| formula | symmetry | case | functional | remark | e²qQ/h of ⁴⁷Ti [MHz] |
|---|---|---|---|---|---|
| anatase TiO$_{2}$ | I4$_{1}$/amd | iron-for-titanium substitution, charge -2, spin 2, about D2d symmetry, nucleus: Ti with 6 O at 1.87 to 2.02 Å, 3.02 Å from the atom with the most spin, mean of 4 alike | DD-PBE0 on HSE06 geometries | not checked against measurements | 3.44 |